DFT results

At the r2SCAN level, Na2PbSnCl6 (R3) (-1% uniaxial strain along [0001]) shows a total (electronic + ionic) dielectric constant of 17.3.
According to PBEsol, tetragonal TaSiAs (P4/nmm, tetragonal) has a B0 of 174 GPa.
At the r²SCAN+SOC level, orthorhombic Hf3N4 (hafnium(IV) nitride) (Pnma, orthorhombic) (remark: doubtful: it includes the strain energy of another functional's geometry) shows an E_form of -1.87 eV/atom.
At the HSE06 level, monoclinic K2YBiSe3S (Pm, monoclinic) shows an atomic volume of 29.0 A^3/atom.